According to r2SCAN, HgGe<sub>5</sub>Si<sub>2</sub>SbAs (P3m1) has a shear modulus of 21 GPa and a Young's modulus of 52 GPa. At the PBEsol level, the (131) surface of ScMoBC (Cmcm) shows a work function of 3.77 eV.